DFT results

Formula & Symmetry & Functional & Result \\
\hline
K2YCrSe4 & P2/m & r²SCAN+rVV10 & EFG tensor eigenvalue Vzz for Y 2.66 ×10²¹ V/m²; η of the EFG at Y 0.87; EFG tensor eigenvalue Vzz for Cr 0.67 ×10²¹ V/m²; η of the EFG at Cr 0.75; absolute value of eQV_zz/h at the chromium nucleus 2.43 MHz; maximum chromium nuclear quadrupole resonance (NQR) frequency 1.33 MHz \\
ScMgInGa & Pmmm & r²SCAN & 450 nm reflectance 61 %; 550 nm reflectance 65 %; 633 nm reflectance 64 %; 650 nm reflectance 64 % \\
Ta3IrN & Cmcm & r²SCAN & 5d orbital population per Ta atom (occupied states) 3.8; Ta 5d-band center vs. EF (occupied states) -3.27 eV; 5d orbital population per Ir atom (occupied states) 7.8; Ir 5d-band center vs. EF (occupied states) -3.89 eV; 2p orbital population per N atom (occupied states) 4.1; N 2p-band center vs. EF (occupied states) -6.90 eV \\
MnPd3In2 & Cmmm & r²SCAN & 5p orbital population per In atom (occupied states) 2.2; In 5p-band center vs. EF (occupied states) -3.73 eV \\